Calculated properties

- titanium boride (TiB4) (P6/mmm): r2SCAN volume per atom 7.8 Å³/atom
- magnesium zinc beryllium telluride (MgZnBeTe3) (Cc): HSE06 calculated bandgap energy 3.08 eV
- Cu-Zn-Al compound Cu4ZnAl (Amm2), slab: large: RPBE E_ads(H) from RPBE 0.03 eV
- AlInCd4Mg12Tl2Se18 (P1), (001) facet: r2SCAN surface energy per unit area 0.19 J/m²
- In4MgPbTe4I4 (P3m1): r2SCAN+rVV10 magnetic moment per atom 0.00 μB per atom
- Cd8Sb2Te5 (C2/c), (107) facet: r2SCAN+rVV10 VBM depth below vacuum 5.06 eV
- mercury molybdenum iodide (Hg2Mo3I8) (P-1), anion: I: r2SCAN+rVV10 ΔE_rxn for hydrolytic decomposition yielding HI 0.40 eV per H₂O
- manganese zinc phosphide (MnZn2P2) (P-3m1): r2SCAN shear modulus 38 GPa, modulus of elasticity in tension 99 GPa
- K2MgSn (P21/m), no spin: r2SCAN volume per atom 37.1 Å³/atom
- Ba3Ge2S2 (P2/c): HSE06 calculated direct gap E_g^dir 0.54 eV, bandgap calculated with spin–orbit coupling (SOC) 0.49 eV
- Ir-In compound IrIn3 (Cmcm): r2SCAN B_0 102 GPa
- yttrium silver telluride (YAg5Te4) (P-1): r2SCAN+rVV10 E_form -0.46 eV atom⁻¹
- cesium gold uranium selenide (CsAuUSe3) (Cmcm): r2SCAN+rVV10, with faces that PET-OMat relaxed and DFT didn't formation energy ΔE_f of a 5 nm nanocrystal, based on slabs optimized with a machine-learning force field alone -1.203 eV atom⁻¹
- Nb2KPS2 (P63/mmc): r2SCAN crystallographic density D_x 4.75 g/cm3, energy relative to the most stable decomposition products 23 meV per atom, cohesive energy 5.12 eV atom⁻¹, electronic density of states at the Fermi level N(E_F) 0.20 per eV per atom
- Ir2SnB (P-62m), (0001) surface, slab: large: r2SCAN H adsorption energy (r2SCAN) -0.50 eV, S adsorption energy (r2SCAN) -1.24 eV, r2SCAN adsorption energy of H relative to that of S 0.73 eV
- HgCdZnS3HCl (Pm): HSE06+D3 volume per atom 21.8 Å³/atom